Simulation summary

crystal & symmetry & case & expt. & theory & net spin moment [μB/atom] \\
\hline
BaCo2O3 & No. 65 & - & - & PBEsol & 0.44 \\
L12 FePd3 & - & at 2.5 GPa & FePd3 (Cu3Au type, Pm-3m) at ambient pressure: saturation moment per atom = 1 μB (approximate value) & HSE06 & 1.14 \\
URhIn & No. 189 & +1.5% biaxial strain in the (0001) plane & - & r²SCAN & 0.79 \\
Co4Cu3 & I4/mmm & -3% uniaxial strain along [100] & - & r²SCAN & 1.00 \\